First-principles data

monoclinic HfO2 in P21/c, Nb on Hf's site next to Zr on Hf's site, charge 0, spin 1/2, about C1 symmetry, nucleus: Zr with 7 O at 2.04 to 2.27 Å, part of the defect, 3.92 Å from the atom with the most spin / DD-PBE0 on HSE06 geometries / spin-up minus spin-down electron count in the atom's Voronoi cell: 0.010 electrons
3C-silicon carbide, Sc_Si, 3C polytype, charge 0, spin 1/2, about C3v symmetry, nucleus: Si with 4 C at 1.88 to 1.89 Å, 3.57 Å from the atom with the most spin, mean of 3 alike / HSE06 / spin-up minus spin-down electron count in the atom's Voronoi cell: 0.000 electrons
c-silicon, Pt_Si-S_Si complex, charge -1, spin 1/2, about Cs symmetry, nucleus: Si with 1 S at 2.20 Å and 3 Si at 2.32 to 2.39 Å, 3.73 Å from the atom with the most spin, mean of 2 alike / r2SCAN on HSE06 geometries (remark: this charge is never the stable one) / spin-up minus spin-down electron count in the atom's Voronoi cell: 0.011 electrons
ordered Hf0.5Zr0.5O2 in #7, W_Hf-V_Hf complex, polar orthorhombic phase, Hf and Zr in alternate (001) planes, charge -3, spin 1/2, about C1 symmetry, nucleus: Zr with 7 O at 2.03 to 2.26 Å, 3.42 Å from the atom with the most spin / HSE06 / spin-up minus spin-down electron count in the atom's Voronoi cell: 0.007 electrons / spin-up minus spin-down s occupation in the atom's PAW sphere: 0.002 electrons / Nd↑ − Nd↓ in the atom's PAW sphere: 0.005 electrons